1. Sn1 Ti1 Zr1, (001) film, film thickness ~8 Å, plane indexed on the ordered lattice: MS-B86bl (remark: doubtful) workfunction 3.23 eV
2. Ga8 Ru1 U2 [P4/mmm]: HISS (remark: not the ground state) density of states within about 0.4 eV of the Fermi energy 0.262 states/eV per atom, spin polarization near the Fermi level -12.25 %, highest spin moment of any atom 2.373 Bohr magnetons
3. Ca2 Sr5 [C2/c], (0 0 1) slab, 5.3 Å thick film: WC density of states within about 0.2 eV of the Fermi energy 0.720 states/eV per atom
4. La2 Pt3 Zn2 [P2₁/m], substitutional gallium impurity at the zinc site, substituted fraction x = 1/8: r2SCAN a 4.124 Å, lattice constant b 7.498 Å, unit cell dimension c 9.745 Å, mean dopant-site bond length (CN = 10) 2.911 Å, relative change in mean atomic volume 0.177 %
5. MoIrCo2 [P4/mmm], neutral Co-on-Mo antisite, 32-atom cell: r2SCAN+rVV10 density of states within about 0.4 eV of the Fermi energy 0.807 states/eV per atom, spin polarization near the Fermi level -15.85 %, total magnetization of the cell 15.62 Bohr magnetons, highest spin moment of any atom 2.205 Bohr magnetons
6. Ge3 Nb4 W1 [I4/mcm], (1 0 0) slab, 10.0 Å thick film: HSE06 (remark: doubtful: it includes the strain energy of another functional's geometry) surface energy γ 2.61 J m⁻²
7. CrWTiHf2N5 [Imm2]: SevenNet-0 (machine-learned potential) (remark: doubtful: the cell and its end members may not have kept one structure) ΔE_mix vs. Imm2 Cr₂TiHf₂N₅ and Imm2 W₂TiHf₂N₅ 10.38 meV/atom
8. Co [P6/mmm]: HSE06 (remark: doubtful: the cells may be in different spin or electronic states, so their differences needn't come from the stated change) density of states within about 0.2 eV of the Fermi energy 0.661 states/eV per atom, spin polarization near the Fermi level -70.59 %, highest spin moment of any atom 2.154 Bohr magnetons [expt.: Co (phase not stated): ordered moment = 1.71 μB (for Co, net of 3d and 4s parts, neutron diffraction)]
9. K3 Se1 Ta1 Te3 [R3m], neutral tantalum vacancy defect, supercell size: 32 atoms: r2SCAN total magnetization of the cell 1 Bohr magnetons, highest spin moment of any atom 0.138 Bohr magnetons
10. Ga1 S1 [R3̄m], substitutional vanadium impurity at the sulfur site, with 12.5% vanadium: PBEsol+SOC (remark: doubtful: the moment doesn't fit the electron count, so bands are partly filled on this k-mesh) total magnetization of the cell 2.217 Bohr magnetons, highest spin moment of any atom 2.065 Bohr magnetons, maximum on-site orbital magnetic moment (absolute value) 0.079 Bohr magnetons
11. Al1 Fe3 [I4/mmm], (1 0 0) slab, 10.0 Å thick film: r2SCAN net magnetic moment μ 1.83 μB/atom
12. Br4 Cs1 F4 Rb3 [Amm2]: HSE06 average volume per atom 28.8 Å³/atom
13. Cl1 H2 O2 Yb1 [P2₁/m]: r2SCAN+D3(BJ) (remark: 4f levels left out) computed minimum direct energy gap 5.319 eV
14. InGa4Al3N8 [P3m1], neutral Al vacancy (site 1 of 3), 48-atom cell: PBE0 computed ε(lowest unoccupied) − ε(highest occupied) 1.123 eV, total magnetization of the cell 3 Bohr magnetons, highest spin moment of any atom 0.509 Bohr magnetons
15. Ag1 Sc4 Zn1 [P4/mmm], (1 1 0) slab, 6.9 Å thick film: HSE06 (remark: doubtful: the differences between the cells may be largely numerical noise or rounding) workfunction 3.13 eV
16. HgSe [Pmmn], (100) surface, 10.8 Å film: HSE06 (remark: doubtful: it includes the strain energy of another functional's geometry) surface energy γ 0.15 J m⁻²
17. In1 Mg6 Sn1 [P4/mmm]: LDA (remark: doubtful) density of states within about 0.4 eV of the Fermi energy 0.427 states/eV per atom
18. Al3 Pd1 Sr1 [I4mm], (1 0 0) slab, 10.8 Å thick film: HSE06 workfunction 3.76 eV
19. Mo1 V10 [C2/m], (0 0 1) slab, 11.2 Å thick film: MACE-MPA-0 (machine-learned potential) surface energy γ 3.04 J m⁻²
20. Mo2 Se6 W1 [Cm]: r2SCAN+D3(BJ) E_f -0.71 eV atom⁻¹
21. Co1 Ir3 [R3̄m], (112̄0) slab, 6.7 Å thick film: r2SCAN density of states within about 0.2 eV of the Fermi energy 1.012 states/eV per atom, spin polarization near the Fermi level -8.76 %, highest spin moment of any atom 2.158 Bohr magnetons
22. C1 Hf2 Zn1 [P6₃/mmc], substitutional phosphorus impurity at the carbon site, substituted fraction x = 1/8: PBEsol (remark: doubtful) energy of substitution 0.48 eV
23. Al7 Ni1 [Fm3̄m], neutral aluminum vacancy defect (next to 10 Al and 2 Ni), Al-rich limit, 64-atom supercell: PBEsol formation enthalpy 0.85 eV
24. Ba2 O6 Ti1 Zr1 [Fm3̄m], neutral zirconium on the titanium site, 40-atom cell, chemical potentials of the pure elements: HSE06 (remark: doubtful: it includes the strain energy of another functional's geometry) formation enthalpy -0.67 eV